Simulation summary

Task: estimate the PBE0-D3(BJ)//ωB97X-D3(BJ) result for the reaction CF3CF2CH3(g) → CF3CF2CH2(g) + H(g) (parent molecule: 1,1,1,2,2-pentafluoropropane) (remark: not checked against measurements).
Answer: BDE at 0 K 4.32 eV

Q: What does PBEsol on HSE06 geometries give for interstitial Co in wurtzite GaN (space group P63mc) (charge +2, spin 3/2, about C3v symmetry)?
A: The total cobalt spin population is 2.20 electrons, the total gallium spin population is 0.09 electrons and the total nitrogen spin population is 0.71 electrons.

Task: estimate the transition-state theory on HSE06-D3(BJ)//r²SCAN+rVV10 result for the reaction [C4H9S]* + Hf(NMe2)4 → NMe2* + [C4H9S]Hf(NMe2)3 (Hf(NMe2)4 = tetrakis(dimethylamido)hafnium) at a full inhibitor layer of butanethiol (bound by BuSH + OH* → C4H9S* + H2O; 5.2 per nm²), less one molecule per cell, on a-InGaZnO4 with a surface OH coverage of 6.9 per nm² (at a gas pressure of 10 Pa, in a 1.16 nm² simulation cell) (remark: not checked against measurements; from a constrained structure, not a true saddle; one patch of a glass that a learned potential made; the slab has a lower form; with estimated vibrations).
Answer: common logarithm of the forward reaction rate coefficient (per second, from the adsorbed state) at 250 °C -6.6

Q: What does r2SCAN give for Si-site Sb at the (110) twin boundary in NiSi (MnP structure type) (most stable site, solute coverage of 1 atom per 0.68 nm²)?
A: The distance between the antimony solute and its closest nickel neighbor is 2.42 angstrom, the distance between the antimony solute and its closest silicon neighbor is 2.76 angstrom, the Bader charge of the Sb solute is 0.31 e and the site volume of the Sb solute from Voronoi tessellation is 14.2 Å3.

Task: estimate the transition-state theory on optB88-vdW//r²SCAN+rVV10 result for the reaction Hf(NMe2)4 → C8H23HfN4* + H* (by C-H scission; Hf(NMe2)4 = tetrakis(dimethylamido)hafnium) at a full inhibitor layer of 2,2,6,6-tetramethyl-3,5-heptanedione (enol) (bound by Hthd → C11H19O2* + ½ H2; 1.3 per nm²), less one molecule per cell, on Cu (111), bare (at a gas pressure of 10 Pa, in a 1.48 nm² simulation cell) (remark: not checked against measurements; with estimated vibrations).
Answer: Arrhenius activation energy referenced to the adsorbed state at 250 °C 0.97 eV, common logarithm of the forward reaction rate coefficient (per second, from the adsorbed state) at 250 °C 3.8, log k_b (base 10, backward reaction, s⁻¹) at 250 °C 9.2 and log10 of the fraction of impinging molecules that react at 250 °C -2.5

Task: estimate the r2SCAN result for a vacancy of O next to a vacancy of O in HfZrO4 (space group Pc) (polar orthorhombic phase, Hf and Zr in alternate (001) planes, charge 0, on the O site with 2 Hf at 2.12 to 2.24 Å and 2 Zr at 2.15 to 2.26 Å, atom: Zr with 5 O at 2.03 to 2.24 Å, 2.1 Å from the defect) (remark: the vacancy's electrons may be shared out unevenly).
Answer: Zr Bader charge q (ground state) 1.87 e and Bader charge difference Δq of Zr (defective minus pristine crystal) -0.80 e

Task: estimate the HSE06 ΔSCF on r²SCAN+rVV10 geometries result for a surface Zr atom (bonded to 6 O, and to Cl of the adsorbate; 1.2 Å below the adsorbate-free surface's top heavy atom; one of 4 alike) beside the adsorbed product of the step HfCl4 → HfCl3* + Cl* on clean monoclinic ZrO2(-111) slab (surface coverage 0.75 nm⁻²) (remark: its lab check passed, but had no case like this; its calibration, in a metal, may not carry over; the product may have lower forms; less sure for a transition metal in a compound).
Answer: Zr 3d5/2 core-electron binding energy (CEBE) from the adsorbate-free substrate's vacuum level on a scale anchored to one measured line 186.94 eV

Task: estimate the r²SCAN-D4//ωB97X-D3(BJ) result for the gas-phase dissociative ionization e⁻ + ZrF4(SMe2) → ZrF4 + Me2S⁺ + 2 e⁻ (remark: not checked against measurements).
Answer: E_th (thermochemical, 0 K) 9.11 eV